Calculated properties

rhombohedral nickel selenide by r2SCAN+rVV10 => modulus of elasticity in shear 55 GPa, Young's modulus 132 GPa
monoclinic RbNaZrS3 (space group #15) by r2SCAN+rVV10 => modulus of elasticity in shear 15 GPa, Young's modulus 38 GPa
monoclinic ReRh2Pt2 (space group #12) by r²SCAN => modulus of elasticity in shear 151 GPa, Young's modulus 388 GPa
triclinic RuC4O4F6 (space group #2) by r2SCAN+rVV10 => modulus of elasticity in shear 8 GPa, Young's modulus 21 GPa
hexagonal CaAuAs (space group #194) by r2SCAN+rVV10 => modulus of elasticity in shear 34 GPa, Young's modulus 88 GPa
trigonal silver aluminum sulfide (space group #156) by r²SCAN => modulus of elasticity in shear 33 GPa, Young's modulus 88 GPa
rhombohedral Bi3ScO6 (space group #148) by r²SCAN => modulus of elasticity in shear 36 GPa, Young's modulus 92 GPa
orthorhombic Ti3ZnO (space group #63) by r²SCAN => modulus of elasticity in shear 98 GPa, Young's modulus 243 GPa
tetragonal PdAu3 (space group #139) by r²SCAN => modulus of elasticity in shear 29 GPa, Young's modulus 81 GPa
monoclinic K2MoF5 (space group #15) by r2SCAN+U => modulus of elasticity in shear 14 GPa, Young's modulus 38 GPa
Co21Ge2B6 (space group Fm-3m) by r²SCAN => modulus of elasticity in shear 89 GPa, Young's modulus 237 GPa
tetragonal PbSiO4 (space group #82) by r²SCAN => modulus of elasticity in shear 8 GPa, Young's modulus 20 GPa
Sc2SnN (space group P63/mmc) by r2SCAN+rVV10 => modulus of elasticity in shear 84 GPa, Young's modulus 204 GPa
cubic TiCoRuAl (space group #216) by r²SCAN => modulus of elasticity in shear 136 GPa, Young's modulus 336 GPa
tetragonal HfZrSb (space group #139) by r²SCAN => modulus of elasticity in shear 37 GPa, Young's modulus 102 GPa
orthorhombic scandium borate (space group #63) by r²SCAN => modulus of elasticity in shear 111 GPa, Young's modulus 279 GPa
tetragonal SnVO4 (space group #109) by r2SCAN+U => modulus of elasticity in shear 103 GPa, Young's modulus 266 GPa
Th4CS3 (space group Cmmm) by r²SCAN => modulus of elasticity in shear 57 GPa, Young's modulus 149 GPa
Li8TaNb7O24 (space group R3) by r²SCAN => modulus of elasticity in shear 70 GPa, Young's modulus 176 GPa
alpha-silver gallium oxide by r²SCAN => modulus of elasticity in shear 49 GPa, Young's modulus 133 GPa
monoclinic Sr2ScF7 (space group #14) by r2SCAN+rVV10 => modulus of elasticity in shear 40 GPa, Young's modulus 102 GPa
trigonal Sc2IrO6 (space group #150) by r²SCAN => modulus of elasticity in shear 69 GPa, Young's modulus 182 GPa
rhombohedral Ca4IrO6 (space group #167) by r²SCAN => modulus of elasticity in shear 47 GPa, Young's modulus 125 GPa
rhombohedral BaZn(CO3)2 (space group #146) by r2SCAN+rVV10 => modulus of elasticity in shear 27 GPa, Young's modulus 74 GPa